Computed values

[r2SCAN+rVV10] rock salt AlN with Er on 41.7% of the cation sites, stress-free, one quasi-random Al28Er20N48 cell: cell volume normalized per cation site = 22.74 Å³
[r2SCAN+rVV10] polar orthorhombic Hf0.5Zr0.5O2 (space group 29) with a cation-site Ge fraction of 6.25%, (111) film at +2% biaxial strain, one quasi-random Hf15Zr15Ge2O64 cell: Born effective charge Z* of Ge (average) = 4.43 e, Born effective charge Z* of Hf (average) = 5.25 e, Born effective charge Z* of Zr (average) = 5.30 e, Born effective charge Z* of O (average) = -2.61 e
[B2GP-PLYP-D3(BJ)//ωB97X-D3(BJ)] electron-impact dissociative attachment of SiClI3 gas forming SiI3 and Cl⁻ (remark: not checked against measurements): thermochemical threshold Eth(0 K) = 0.70 eV
[ωB97M-V/C-PCM//B3LYP-D4] reaction H2O + Ga(OH)2(NHGa(OH)2(H2O))(H2O) → Ga(OH)2(NH2)(H2O) + Ga(OH)3(H2O) in water, undissociated molecules at 1 mol/L in pure water, no explicit solvent (remark: checked against only a few measurements): reaction free energy at 25 °C = -5.0 kJ mol⁻¹
[ωB97M-V//ωB97X-D3(BJ)] gaseous Si(nBu)F2, name: butyldifluorosilicon: Si 3p AO contribution to the ionized MO (vertical ionization) = 41 %, Si 3s AO contribution to the ionized MO (vertical ionization) = 22 %, C 2p AO contribution to the ionized MO (vertical ionization) = 13 %, F 2p AO contribution to the ionized MO (vertical ionization) = 11 %, H 1s AO contribution to the ionized MO (vertical ionization) = 5 %, fraction of the orbital vacated by vertical ionization not spanned by the occupied free-atom shells = 6 %
[PBE0-D3(BJ)/SMD//B3LYP-D4] Sn-O bond breaking by acid hydrolysis (H3O⁺, aqueous) in the Sn(OH)3-OSn(OH)3 cluster model of SnO2, 1 further explicit water, etchant at 1 mol/L, hydrolysis (remark: this method missed its lab check; the metal has fewer neighbors than in many solids, so may react far more easily than its film; the metal may hold too few waters; with so few waters the separated reactants lie too high, so the etchant seems too reactive; ωB97M-V's barriers on metals are below measured ones; forms with a further bridge, which can be much lower, were left out): largest free energy barrier at 25 °C measured from the reactants or any preceding minimum = 32.2 kJ mol⁻¹, lg(k/s⁻¹) per bond from Eyring theory at 25 °C and c(etchant) = 1 mol/L = 7.1
[RPBE//r2SCAN+rVV10] (0001) surface of fluorinated α-Al2O3, 15.3 F atoms/nm², reaction Al* + 3 F* + 3 H2O(g) → Al vacancy + Al(OH)3(g) + 3 HF(g) at a top Al atom (originally bonded to 3 O and 3 F), 1.37 nm² cell (remark: r2SCAN+rVV10 missed its lab check on which materials etch): energy change of the overall reaction per etched atom = 3.92 eV
[RPBE + transition-state theory with r2SCAN vibrations] HfAl (Cmcm, #63), Hf–vacancy pair on the Al sublattice (remark: the same calculation in r2SCAN missed its lab check on diffusion in compounds): log10 Dd ∥ a (defect diffusivity in cm²/s, T = 300 °C) = -13.3
[r2SCAN+rVV10] lanthanum and tantalum co-doped tetragonal-phase Hf0.5Zr0.5O2 (P42/nmc), at 6.25% and 6.25% of cation sites, respectively, clamped to the polar phase's (001) plane at 0% biaxial strain, in its own lowest orientation, one quasi-random Hf14Zr14La2Ta2O64 cell (remark: this method missed its lab check; the tetragonal cell is distorted, and is tetragonal only on average): direction-averaged clamped-strain static permittivity = 55.9, clamped static out-of-plane κ for a fourfold axis lying in the film plane = 68.7, smallest principal component of the clamped static dielectric tensor = 20.5, ε2^S (static, ε1^S ≤ ε2^S ≤ ε3^S, principal values) = 61.3, maximum principal static dielectric constant, strain-clamped = 85.9
[DFT (r2SCAN)] monoclinic HfO2 (P21/c), Pd on Hf's site, in its lowest form at each charge (remark: not checked against measurements): (0/−) level relative to the valence band maximum = 1.79 eV, pressure derivative of the (0/-1) level position above the valence-band maximum = 30 meV/GPa, pressure coefficient of the (0/-1) transition level relative to the conduction band, as depth below the CBM = -25 meV/GPa
[DFT-PBEsol] interstitial O in a stack of amorphous HfO2 between Ti3AlC(001) electrodes, 4.0 Å inside the electrode from interface 1, 7.2×10¹³ per cm² (remark: one site in one model; the oxide holds a little charge at the Fermi level; only its sign was checked against measurements): shift in electron barrier height (positive if the EWF increases) = 0.00 eV
[harmonic transition-state theory on rev-vdW-DF2] reaction SiCl3F* → SiCl2F* + Cl* on Ru/Si-terminated CsCl-type RuSi(110) (remark: this method missed its lab check on barriers; DFT didn't follow the whole path): log10 of the forward rate constant in s⁻¹ at 200 °C = 5.6, log10 of the forward rate constant in s⁻¹ at 300 °C = 6.7, log10 of the forward rate constant in s⁻¹ at 400 °C = 7.4, log10 of the site-normalized backward rate constant in s⁻¹ at unit coverages, 300 °C = -2.0, log10 of the reactive sticking probability at 300 °C = -6.3
[r2SCAN + T-matrix and Boltzmann transport] 4H-SiC (P63mc, #186), substitutional nickel impurity at the silicon site, 4H polytype, hexagonal (h) Si site, charge -1, 3 unpaired electrons, no free-carrier scattering, 1e20 defects/cm³ (remark: this method missed its lab check on dopants that give free carriers; leaves out scattering by the defect's spin or reorientation): mean phonon-defect scattering rate at 2 THz (mass perturbation only) = 0.093 ns⁻¹, mean phonon-defect scattering rate at 3 THz (mass perturbation only) = 0.55 ns⁻¹, mean phonon-defect scattering rate at 4 THz (mass perturbation only) = 2.2 ns⁻¹, mean phonon-defect scattering rate at 6 THz (mass perturbation only) = 29 ns⁻¹, mean phonon-defect scattering rate at 8 THz (mass perturbation only) = 110 ns⁻¹, mean phonon-defect scattering rate at 12 THz (mass perturbation only) = 48 ns⁻¹
[r2SCAN+rVV10] pseudomorphic Nb overlayer on clean cubic TaN(100), 1 monolayer (remark: depends on the slab's thickness, as the crystal is unstable; a soft, vacancy-free slab, unlike the real crystal; the slab's layers can slide, which moves energies by 0.2 eV): work function (WF) = 4.34 eV, d_min between first-ML atoms and substrate N = 2.15 Å, net atomic charge from Bader analysis, per first-layer atom = 0.35 e, size of the outermost atomic layer's Hirshfeld spin moment, per atom = 0.20 μB, surface d-band center vs. EF, top layer = 0.55 eV
[HSE06 (partly with r2SCAN force constants) + T-matrix and Boltzmann transport] InP, lithium in an interstitial position, charge +1, no free-carrier scattering, 1e20 defects/cm³, 300 K, relaxation-time approximation (remark: the same calculation in r2SCAN missed its lab check on dopants that give free carriers; the defect's scattering is probably a little low): phonon frequency at 50% cumulative lattice thermal conductivity = 1.4 THz, mean free path below which phonons carry 50% of the heat = 740 nm
[dielectric-dependent range-separated hybrid r2SCAN] SnO (monolayer, free-standing), defect: V_O (remark: such values missed their lab check): (+/0) level relative to the valence band maximum = 2.41 eV, (+/0) level's depth below the conduction band minimum = 3.21 eV, vacuum-referenced (+1/0) charge transition level = -4.64 eV, (0/−) level relative to the valence band maximum = 4.03 eV, (0/−) level's depth below the conduction band minimum = 1.59 eV, vacuum-referenced (0/-1) charge transition level = -3.02 eV